Calculated properties

gas-phase ion-pair formation e⁻ + Ti(NMe2)2 → Ti(NMe2)⁻ + NMe2⁺ (rearranged) + e⁻ by PBE0-D3(BJ)//ωB97X-D3(BJ) (remark: not checked against measurements) => thermochemical threshold energy at 0 K 8.75 eV